Simulation summary

niobium sulfide Nb2S5 (Pmmn, orthorhombic), (010) slab, 7.5 Å thick film; DFT (PBE); calculated energy band gap: 0.0 eV
magnesium zinc oxide MgZn2O3 (Immm, orthorhombic), (001) slab, 4.5 Å thick film; DFT (PBEsol); mean distance to the closest neighbouring atom: 2.078 Å; geometric slab thickness excluding atomic radii: 2.873 Å; minimum distance between any two atoms: 2.076 Å
gallium aluminum antimonide GaAl2Sb3 (P3m1, trigonal), neutral Ga-on-Sb antisite defect (next to 1 Al and 3 Ga), 24 atoms per supercell, pure elements as reference; PET-MAD-S 1.6 (machine-learned potential); E_f: 1.5 eV
ordered Sn0.5Si0.5O2 (Pmn2_1, orthorhombic); DFT (r2SCAN); average volume per atom: 10 Å^3/atom
BiSbSe3 (R3m, rhombohedral), 2D sheet, 3L; PBE+D3(BJ); cleaving energy: 0.4 J/m^2
Cu2PBr (R3m); PET-MAD-S 1.6 (machine-learned potential); E_form: -0.1 eV per atom
SiSe2 (I-42d), (110) surface, 8.5 Å film; WC; IP: 6.1 eV
Ta-Mo compound TaMo2 (Fmmm, orthorhombic); DFT (PBEsol); near-Fermi-level density of states (DOS, window half-width ≈ 0.2 eV): 0.507 states/eV per atom; Fermi-surface average of vF: 7.791 10⁵ m/s
MoSi2C3 (Imm2), (010) surface, 19.2 Å film; DFT (PBE); WF: 5.1 eV
(11-20) hexagonal MnCoGe surface (P6_3/mmc, hexagonal), 8.2 Å thick film; optB86b-vdW; net spin moment: 1.2 μB per atom
(010) RuGeO4 surface (Cmmm, orthorhombic), 9.5 Å thick film; DFT (PBEsol); mean distance to the closest neighbouring atom: 1.892 Å; geometric slab thickness excluding atomic radii: 8.759 Å; minimum distance between any two atoms: 1.833 Å
niobium boride Nb3B2 (P4/mbm, tetragonal), (100) slab, 12.4 Å thick film; DFT (PBE); WF: 3.9 eV; vs observed: Nb3B2 (P4/mbm): work function = 3.37 eV (298 K)
yttrium(III) nitride (YN), (001) slab, approximately 15 Å thick; SCAN; calculated direct band gap: 0.520 eV
magnesium monoxide (MgO) (Fm-3m, cubic), (110) slab, 13.4 Å thick film; r²SCAN+rVV10; IP: 4.9 eV; vs observed: MgO (Fm-3m): ionisation energy = 6.7 eV (MIES)
InGaAl4N6 (Cm), neutral Al vacancy (site 1 of 4), 24-atom cell, from the pure elements; r²SCAN+D3(BJ) (remark: doubtful: it includes the strain energy of another functional's geometry); E_f: 9.7 eV
(010) ordered PbS0.6Se0.4 surface (Immm, orthorhombic), 12.2 Å thick film; PET-MAD-S 1.6 (machine-learned potential); surface energy σ: 0.2 J/m^2